Calculated properties

A (101)-oriented surface of GaCu2La2 (space group P4/mbm, tetragonal) (3.5 Å thick) was studied in optB86b-vdW, where its density of states within about 0.2 eV of the Fermi level equals 0.934 states/eV per atom.

Within HSE03, a neutral missing As atom in ordered InP0.5As0.5 (space group P3m1, trigonal) (36-atom simulation cell) is found to have a calculated widest gap near the Fermi level of 0.635 eV, a net spin moment of the cell of 1 μB and a largest spin moment on one atom of 0.043 μB.

The (101) surface of Sr2Sb2Te (space group I4/mmm) (12.5 Å film) was studied in r²SCAN (remark: doubtful: the gap is so narrow that the bands may be crossed or inverted), where its calculated smallest direct gap equals 0.132 eV.

Hg2SeTe (space group P-4m2) was studied in HSE06, where its calculated gap between filled and empty levels equals 0.135 eV.

A neutral Sc vacancy (next to 12 Al, 1 Hf and 3 Sc) in Sc3HfAl8 (space group P3m1) (36-atom cell) was studied in HSE12s, where its density of states within about 0.4 eV of the Fermi level equals 0.440 states/eV per atom.

Within PBEsol, a (001)-oriented surface of Al5Se8 (space group F-43m, cubic) (10.4 Å thick) is found to have a surface energy of 0.16 J/m2.

Cr2YbSi2 (space group I4/mmm, tetragonal) was studied in PBEsol, where its net moment equals 0.08 μB/atom.

Within vdW-DF2, SrSbO2Cl (space group Cmcm, orthorhombic) (remark: doubtful: it includes the strain energy of another functional's geometry) is found to have an energy of formation of -2.36 eV/atom.